First-principles data

Sc2ZnSnN4 (space group Pm) by DFT-r2SCAN (remark: doubtful) → hole effective mass (harmonic mean over directions) 1.646 m_e
tetragonal Zn3P2 by DFT-r2SCAN → hole effective mass (harmonic mean over directions) 0.238 m_e